Calculations on calomel (mercury monochloride) with PBEsol+D3(BJ) (remark: doubtful: it relaxed to a cell whose proportions differ from the given one's by over 8%) yield a lowest optical phonon at the zone centre (negative if imaginary) of 29.10 cm⁻¹.

Calculations on ordered W₀.₅Mo₀.₅O₃ (space group #4) (uniaxial [010] strain of -1.5%) with GGA-PBEsol (remark: doubtful) yield a computed band gap of 1.3 eV.

Calculations on Pb₂TiVO₆ (space group #123) with DFT-LDA yield an energy of formation of -2.4 eV/atom.

Calculations on orthorhombic silicon(IV) sulfide (space group #72) with r²SCAN+rVV10 yield a lowest optical phonon at the zone centre (negative if imaginary) of 82.00 cm⁻¹.

With PBE+D3(BJ), we obtain for TiPt3S6Se2 (space group P3m1) (+2.4% biaxial strain in the (0001) plane) a lattice constant a of 3.666 Å, a lattice constant c of 19.38 Å, a density of 7.240 g/cm³, a mean distance to the nearest neighbour of 2.447 Å, a shortest distance from Se to its first shell of neighbours of 2.486 Å and a longest distance from Se to its first shell of neighbours of 2.492 Å.

Calculations on Ba2ZrPbO6 (space group P4/mmm) with GGA-PBE yield a density of 7.047 g/cm³, a mean distance to the nearest neighbour of 2.301 Å, a lattice constant a of 4.294 Å, a lattice constant c of 8.550 Å and a mean distance from the Pb site to its 6 nearest neighbours of 2.163 Å.

Calculations on Mg₂LiPd₃In₂ (space group #115) with MACE-MPA-0 (machine-learned potential) (remark: without LO-TO splitting) yield a top optical phonon of 330 cm-1.

Calculations on In₅AlN₆ (space group #8) (under 2.5 GPa pressure) with GGA-PBEsol yield a longest distance from N to its first shell of neighbours of 2.201 Å and a change in volume of -1.652 %.

Calculations on ordered Sn₁.₅Ge₁.₅N₄ (space group #6) ((001) in-plane biaxial strain of +1%) with GGA-PBEsol yield an energy relative to the unstrained cell of 1.549 meV/atom and a mean in-plane stress, positive in tension of 1.882 GPa.

Calculations on BaSrHf₂O₆ (space group #44) (under 10 GPa pressure) with r²SCAN yield a lattice constant a of 5.745 Å, a lattice constant b of 8.082 Å, a lattice constant c of 5.775 Å, a density of 8.397 g/cm³, a mean distance to the nearest neighbour of 2.151 Å and a longest distance from Ba to its first shell of neighbours of 3.161 Å.

With GGA-PBEsol, we obtain for Ga₃NPAs (space group #156) ((112̄0) in-plane biaxial strain of -1.2%) a volume of 18 Å³/atom.

With GGA-PBEsol, we obtain for HfMoC2 (space group P4/mmm) a density of states within about 0.2 eV of the Fermi level of 0.398 states/eV per atom and a mean Fermi velocity of 6.699 10⁵ m/s.

Calculations on W4S5Se3 (space group Cm) (Cm order with 45% unlike pairs) with PET-OMat-S+D3(BJ) (machine-learned potential) yield a volume of 18 Å³/atom.

Calculations on WTe2 (space group R3m) with HSE06@PBE yield a computed smallest direct gap of 1.536 eV.

Calculations on Tm3Cr11C4 (space group Cmmm) with GGA-PBE yield a volume of 12 Å³/atom.

Calculations on a freestanding sheet of ordered W₀.₅Mo₀.₅Te₂ (biaxially strained in plane by +1.2%) with LDA+SOC yield an ionization energy of 4.9 eV.

With revPBE, we obtain for rock-salt SiC (space group Fm-3m) a density of states within about 0.2 eV of the Fermi level of 0.146 states/eV per atom.

Calculations on ScSi₂TaO₈ (space group #119) with DFT-LDA yield an energy of formation of -3.4 eV/atom.

With rev-vdW-DF2, we obtain for boron monophosphide (BP) (space group #194) a density of 2.169 g/cm³, a mean distance to the nearest neighbour of 1.856 Å, a lattice constant a of 3.215 Å, a lattice constant c of 7.148 Å and a mean distance from the P site to its 3 nearest neighbours of 1.856 Å. When BP (sphalerite, F-43m) is measured, the density is 2.97 g/cm³ (theoretical (X-ray) density).

With PBEsol0, we obtain for diamond-cubic Ge (space group Fd-3m) a computed band gap of 0.7 eV.

Calculations on TaNbO5 (space group Pm) (+2% biaxial strain in the (001) plane) with HSE06@PBE yield a computed band gap of 3.4 eV.

Calculations on gadolinium hexaboride (GdB₆) (space group #221) with WC yield a computed band gap of 0.0 eV.

Calculations on ordered MoSe₁.₂₅S₀.₇₅ (space group #8) (uniaxial [010] strain of -0.5%) with LAK (remark: doubtful) yield a mean electron mass of 0.65 m_e.

Calculations on ordered Sn₀.₂Si₀.₃Ge₀.₅ (space group #119) with GGA-PBEsol yield a volume of 24 Å³/atom.